First-principles data

## orthorhombic CdPb2S2Se [#44], strained +0.75% in shear between [001] and [100]
DFT (PBEsol) results
CBM effective mass: 0.17 m₀

## rhombohedral Ti3La4O12 [#148]
r2SCAN meta-GGA results
remark: doubtful
CBM effective mass: 1.79 m₀

## tetragonal ZnBa3P2O [#123], P = 1.5 GPa
r2SCAN meta-GGA results
CBM effective mass: 0.47 m₀

## monoclinic C20H8N2S4 [#4], P = 3 GPa
rVV10 results
CBM effective mass: 6.46 m₀

## BaP2O4H4 [Ccce], -1% uniaxial strain along [001]
MS-B86bl results
CBM effective mass: 0.74 m₀

## S [C2/c], -1.5% biaxial strain in the (100) plane
r2SCAN+D3(BJ) results
CBM effective mass: 0.76 m₀

## rhombohedral Zn5CdS6 [#146], [11-20] axis strained uniaxially by +3%
WC results
CBM effective mass: 0.16 m₀

## monoclinic HgPb3SSe3 [#8]
HISS results
CBM effective mass: 0.21 m₀

## rhombohedral SrP2PtO6 [#166]
DFT (PBEsol) results
remark: doubtful
CBM effective mass: 0.88 m₀

## monoclinic C5H4F2OS2 [#15]
HSE06+D3(BJ) results
remark: doubtful
CBM effective mass: 1.93 m₀

## CsRbP2O5 [P1]
MS-PBEl results
remark: doubtful
CBM effective mass: 3.61 m₀

## triclinic C6H10Cl4N4Pt [#2]
rVV10 results
CBM effective mass: 2.51 m₀

## Mo2WS6, ultrathin sheet, +4.5% equibiaxial in-plane strain
rev-vdW-DF2 results
CBM effective mass: 0.32 m₀

## monoclinic C2HgN2Se2 [#12]
HSE06+D3 results
CBM effective mass: 0.63 m₀

## tetragonal Cd4Na2KCsP4 [#107]
r2SCAN meta-GGA results
CBM effective mass: 0.12 m₀

## Ba2Bi2O5 [P21/c]
r2SCAN+D4 results
CBM effective mass: 0.59 m₀